DFT results

Compound, Symmetry, Case, Theory, Remark, Work function Φ [eV]
Mn3Ga2Al2, -, "(100) thin film, film thickness ~8 Å, plane indexed on the ordered lattice, Sn replacing the outermost Al atoms", HSE06, -, 4.5
TaPd3, P63/mmc, "(10-11) slab, 13.2-Å-thick slab", HSE06, -, 4.2
Ag4ZnIn2, C2/m, "(100) slab, 11.6-Å-thick slab", r2SCAN+D3(BJ)-ATM, -, 3.9
AgCu2Sn4, -, "(10-11) thin film, thickness ≈ 7 Å, indices referred to the ordered cell", LDA, -, 4.3
BaPd2Ge, P63/mmc, "(11-20) slab, 8.8-Å-thick slab", BLYP, -, 2.4
Au5Ag2Al, Pbam, "(100) slab, 11.2-Å-thick slab", PBEsol, -, 4.8
Zr2ZnIn, I4/mmm, "(100) surface, 4.3 Å film", PBEsol, -, 3.8
Ba3Ag2Sn2, C2/m, "(010) surface, 9.9 Å film", r2SCAN+SOC, -, 2.6
ScCu4P2, R-3m, "(11-20) slab, 5.9-Å-thick slab", HSE06, -, 4.5
TaPt, P4/mmm, "(101) surface, 13.8 Å film", r2SCAN+SOC, -, 4.9
NbW2Mo, F-43m, "(110) surface, 9.0 Å film", TASK, -, 4.2
Ta2Rh2In, -, "(001) thin film, film thickness ~8 Å, plane indexed on the ordered lattice, Nb replacing the outermost Ta atoms", MS-PBEl, -, 4.2
La2H5, I41/amd, "(110) slab, 5.8-Å-thick slab", HSE06, -, 2.0
Fe2PdNi, I4/mmm, "(100) surface, 7.2 Å film", PBEsol, -, 4.7
AuAg2, Immm, "(100) surface, 10.0 Å film", PBEsol+D3, -, 4.6
CuAu-type NbIr, -, "(101) slab, 11.4-Å-thick slab", HISS, "doubtful: the cells may differ in a second way, such as a distortion that only some of them made, so their differences needn't come from the stated change", 4.4
Hf2Ni4ZnGa, -, "(10-10) thin film, thickness ≈ 10 Å", MS-B86bl, -, 3.7
CeRuSi3, I4mm, "(100) slab, 6.2-Å-thick slab", HSE06, -, 4.2
HfZrS2Te2, P2/m, "2D slab, 2L", rev-vdW-DF2, -, 5.2
RuRh4, I4/m, "(001) slab, 7.5-Å-thick slab", r²SCAN, -, 5.1
Nb2Rh, I4/mcm, "(100) slab, 12.4-Å-thick slab", PBEsol, -, 4.0
MgY3Ir2RhZn2, Amm2, "(010) surface, 6.2 Å film", r2SCAN+SOC, -, 3.2
BaCuCrTe3, P21/m, "(010) slab, 6.3-Å-thick slab", r²SCAN, -, 3.9
VMo4, C2/m, "(010) slab, 6.6-Å-thick slab", rMS-RPBEl, -, 4.6